First-principles data

Al4GaP5 (Imm2, No. 44); DFT-PBEsol; static dielectric constant: 11.0
Mo2Se3Te, atomically thin sheet; DFT-PBE; electron band mass: 0.63 m_0
titanium aluminum carbide 312 (P63/mmc, No. 194), (0001) plane strained biaxially by -2%; DFT-PBEsol (remark: doubtful: the average over energy may be far from the value at the Fermi level itself, and can even change the other way); DOS near E_F (about ±0.4 eV): 0.337 states/eV per atom
SSeSn2, atomically thin sheet; DFT-PBEsol; ionization potential: 4.54 eV